First-principles data

reaction Ru(C2H5)Cp(CO)2* → RuCp(CO)2* + C2H5* on Ru(10-11) by harmonic transition-state theory on r2SCAN+rVV10//rev-vdW-DF2 (remark: the same calculation in rev-vdW-DF2 missed its lab check on barriers; further bonds break past the saddle) → log10 of the forward rate constant in s⁻¹ at 200 °C 6.5, log10 of the forward rate constant in s⁻¹ at 300 °C 7.8, log10 of the forward rate constant in s⁻¹ at 400 °C 8.7, log10 k_b (s⁻¹ per site, unit coverages) at 300 °C -7.6, log10 of the reactive uptake coefficient per gas-surface collision at T = 300 °C 0.0
BF_ads → B_ads + F_ads on the (111) surface of molybdenum by harmonic transition-state theory on RPBE//rev-vdW-DF2 → log10 of the forward rate constant in s⁻¹ at 200 °C 4.9, log10 of the forward rate constant in s⁻¹ at 300 °C 6.2, log10 of the forward rate constant in s⁻¹ at 400 °C 7.1, log10 k_b (s⁻¹ per site, unit coverages) at 300 °C 3.8